Computed values

## MoO2(OH)-NHMoO2OH + H2O2 reaction (aq, Mo–N cleavage, O–O retained, cluster model of oxidized Mo nitride surface), 3 further explicit waters, etchant at 1 mol/L, a path on which the metal first binds the new group
ωB97M-V/C-PCM//B3LYP-D4 results
remark: this method missed its lab check; includes the metal's uptake of water; the metal may hold too few waters; forms with a further bridge, which can be much lower, were left out
relative Gibbs energy of the post-reaction complex (25 °C, separated reactants as zero): -109.6 kJ/mol

## a-InZnO (In:Zn = 1:2), O atom (bonded to 1 In and 3 Zn; 2.85 Å from the defect) at an O vacancy holding one H (charge +1; as H on metal; the missing O was bonded to 1 In and 3 Zn; nearest metals Zn at 1.7 Å, Zn at 2.0 Å, Zn at 2.3 Å, In at 2.8 Å and In at 3.1 Å)
r²SCAN results
remark: such values missed their lab check; a learned potential made the glass; includes a lasting rearrangement of the glass
¹⁷O quadrupolar coupling constant C_Q: -1.84 MHz
η (EFG): 0.29

## monoclinic ZrO2 (P21/c), interstitial Zr, net spin 1 μB at charge +3 and 0 μB at charge +2
DD-r2SCAN results
remark: such values missed their lab check
PL FWHM (0 K, electron capture, initial charge +3): 0.43 eV

## amorphous Ga2O3, O atom (neighbours Ga at 1.83 Å (which has 4 O), Ga at 1.89 Å (5 O), Ga at 2.14 Å (5 O); 1.59 Å from the defect) at an O vacancy (charge +2; the missing O was bonded to 3 Ga; nearest metals Ga at 1.4 Å, Ga at 2.0 Å, Ga at 2.3 Å, Ga at 2.7 Å and Ga at 3.3 Å), 1 eV broadening, energy scale calibrated to ZnO's measured peak
r2SCAN with a full core hole results
remark: such values missed their lab check; a learned potential made the glass
X-ray absorption onset E_onset at the O K edge (0.25 Mb criterion): 532.06 eV
O K-edge XAS centroid (528–548 eV): 538.88 eV
1st peak energy in O K-XANES (of 4 peaks): 533.6 eV
energy of the 2nd of 4 peaks in the O K-edge XANES: 539.0 eV
O K-edge absorption peak energy (3rd of 4 peaks): 541.4 eV
O K-edge XAS peak position (4th of 4 peaks): 544.9 eV

## Cd_Zn at the 180° domain wall parallel to (21-30) in hexagonal wurtzite ZnO, an IDB* with a kink every 2½ cells, whose step moves those kinks, charge 0, one defect per 89 Å² of wall
PBEsol on r2SCAN+rVV10 geometries results
remark: not checked against measurements
defect binding energy at the domain wall, where positive values favour binding: 0.027 eV
absolute energy difference between the two domains: 0.000 eV

## Pca2₁ Hf0.5Zr0.5O2:C (1.56% anion-site substitution, 1.56% of O sites vacant for charge compensation), stress-free, one quasi-random Hf16Zr16CO62 cell
r2SCAN+rVV10 results
Hf effective coordination number: 6.6
mean bond length at Hf sites: 2.130 Å
Zr effective coordination number: 6.7
mean bond length at Zr sites: 2.150 Å
O effective coordination number: 3.4
mean bond length at O sites: 2.138 Å

## α-Al2O3 (R-3c), Pt_i defect, charge +4, atom: Pt with 6 O at 1.98 Å and 2 Al at 2.37 Å, part of the defect
r²SCAN results
remark: metastable, as the same atoms form a lower defect
ground-state Bader charge of Pt: 1.24 e

## rutile GeO2 (P42/mnm), (N_O + N_O) complex, charge -1, spin 1/2, about C1 symmetry, nucleus: Ge with 5 O at 1.87 to 1.93 Å and 1 N at 1.90 Å, 1.9 Å from the atom with the most spin
HSE results
remark: the isotropic part lacks core polarization
a_iso(⁷³Ge): 19.0 MHz
anisotropic ⁷³Ge hyperfine coupling constant b (A∥ = a + 2b): 0.47 MHz

## zb-Al0.75Sc0.25N:Mg,Hf with Mg on 4.17% and Hf on 4.17% of cation sites, stress-free, one quasi-random Al32Sc12Hf2Mg2N48 cell
r2SCAN+rVV10 results
Al effective coordination number: 4.0
mean bond length at Al sites: 1.911 Å
Sc effective coordination number: 4.0
mean bond length at Sc sites: 2.067 Å
Mg effective coordination number: 4.0
mean bond length at Mg sites: 2.053 Å

## a-InGaO (In:Ga = 1:2), Ga atom (bonded to 5 O at 1.88 to 2.04 Å), defect-free, quenched sample 8
HSE06 on r2SCAN geometries results
remark: such values missed their lab check; a learned potential made the glass
C_Q(⁷¹Ga): -27.2 MHz

## ZrO2 in the monoclinic P21/c phase, anion-codoped with N (1.56% of anion sites) and H (1.56% of anion sites), stress-free, Zr32O62NH cell
r²SCAN results
remark: not checked against measurements
energy difference from the polar Pca2_1 phase, E − E(Pca2_1): -57.5 meV per formula unit

## a shorted capacitor of wurtzite Al0.86Sc0.14N (0001) between N-ended TaN(111) electrodes, 8 cation planes thick, ordered alloy with zigzag chains of the rarer cation, rock-salt TaN strained to fit the film, abrupt single-domain model
r2SCAN+rVV10 results
remark: not checked against measurements; an electrode reconstructed
normal component of the zero-field polarization for the geometry of the film's central layers, measured from the centrosymmetric layered hexagonal structure: 122.7 μC/cm2
electric flux density D at mid-thickness of the film: 122.6 μC/cm2
out-of-plane strain εzz in the middle of the film (vs. bulk at the same in-plane lattice constants): -0.2 %

## Ni(CH3N(CH2)CH2CH(CH3)O)* → Ni* + CH3N(CH2)CH2CH(CH3)O* on Ni(111)
optB88-vdW//rev-vdW-DF2 results
remark: the same calculation in rev-vdW-DF2 missed its lab check; DFT didn't follow the whole path
Ea from the adsorbed reactant: 0.71 eV

## attack of HF on SiF3-OGa(OH)2(H2O) (a cluster representing gallium silicate) that breaks the Si–O bond in water, 3 further explicit waters, etchant at 1 mol/L, associative path
ωB97M-V/C-PCM//B3LYP-D4 results
remark: this method missed its lab check; in ωB97M-V/SMD it lies below a neighboring minimum, so is no barrier from that side; includes the metal's uptake of water; the metal may hold too few waters; forms with a further bridge, which can be much lower, were left out
Gibbs free energy of the fourth transition state (H transfer) relative to the separated reactants at 25 °C: -30.6 kJ/mol

## ZrC (Fm-3m), Si migration by the vacancy mechanism, on Zr's site, paired with a vacancy of Zr
PBEsol on r2SCAN geometries results
remark: the same calculation in r2SCAN missed its lab check; a lower path may be missing
Ea for diffusion at constant cv: 1.89 eV

## Cl adsorbed on clean diamond C(100)-2×1 with unbuckled dimers, 15.8 atoms/nm², 1.01 nm² cell
r2SCAN+rVV10 results
remark: a rebuilt layer, which a real surface needn't reach; r2SCAN+rVV10's magnetism here may be an artefact; this method missed its lab check on level shifts
valence-band maximum (VBM) of the upper half-slab on the absolute vacuum scale: -5.42 eV
conduction band edge of the slab's upper half on the absolute (vacuum) scale: -4.67 eV